First-principles data

Task: estimate the DFT-LDA result for cesium silver telluride (Cs₃AgTe) (space group P6₃/m) (-0.5% uniaxial strain parallel to [0001]).
Answer: energy relative to the unstrained cell 0.102 meV/atom and uniaxial stress, positive in tension -0.179 GPa

Task: estimate the GFN1-xTB (tight binding) result for In₂Al₂NP₃ (space group Pmm2) (+3% uniaxial strain parallel to [010]).
Answer: energy relative to the unstrained cell 4.920 meV/atom and uniaxial stress, positive in tension 2.436 GPa

Task: estimate the r²SCAN+D3(BJ) result for MgZn3Se2Te2 (space group P3m1) (-2.4% biaxial strain in the (0001) plane).
Answer: energy relative to the unstrained cell 10.19 meV/atom and mean in-plane stress, positive in tension -2.685 GPa

Q: What does SG4 give for magnesium zinc telluride (Mg₅ZnTe₆) (space group P-31m) (uniaxial strain ∥ [0001]: +2%, transverse dimensions constant)?
A: The energy relative to the unstrained cell is 2.957 meV/atom and the uniaxial stress, positive in tension is 1.818 GPa.

Task: estimate the PET-MAD-S 1.6 (machine-learned potential) result for zinc-blende MgSe (space group F-43m) (+2.4% shear strain between [001] and [110]).
Answer: energy relative to the unstrained cell 1.322 meV/atom and shear stress 0.641 GPa

Task: estimate the LAK result for MgInBr₂Cl (space group P4/mmm) (+3% uniaxial strain parallel to [110]).
Answer: energy relative to the unstrained cell 2.836 meV/atom and uniaxial stress, positive in tension 1.120 GPa

Q: What does GFN1-xTB (tight binding) give for CuPt-ordered InGaP₂ ((10-10) biaxial strain, ε_∥ = +3%, ε_⊥ = 0)?
A: The energy relative to the unstrained cell is 21.21 meV/atom and the mean in-plane stress, positive in tension is 4.380 GPa.

Task: estimate the GGA-PBEsol result for Cs₂HgClBr₃ (space group Immm) ((100) biaxial strain, ε = -1%).
Answer: energy relative to the unstrained cell 0.811 meV/atom and mean in-plane stress, positive in tension -0.357 GPa

Q: What does GGA-PBEsol give for In₂Ga₃NAs₄ (space group R3m) ((0001) biaxial strain, ε_∥ = +3%, ε_⊥ = 0)?
A: The energy relative to the unstrained cell is 19.37 meV/atom and the mean in-plane stress, positive in tension is 4.345 GPa.

Q: What does PET-MAD-S 1.6 (machine-learned potential) give for Hf2CoN (space group Cmcm) (-2.4% uniaxial strain along [010])?
A: The energy relative to the unstrained cell is 6.663 meV/atom and the uniaxial stress, positive in tension is -6.509 GPa.

Q: What does vdW-DF-cx give for B₂NP (space group I-42d) (-2% uniaxial strain parallel to [100])?
A: The energy relative to the unstrained cell is 4.767 meV/atom and the uniaxial stress, positive in tension is -8.712 GPa.

Q: What does PET-OMat-S (machine-learned potential) give for scandium gallium aluminum nitride (ScGaAlN₃) (space group I4mm) (-0.8% uniaxial strain parallel to [001])?
A: The energy relative to the unstrained cell is 0.490 meV/atom and the uniaxial stress, positive in tension is -1.994 GPa.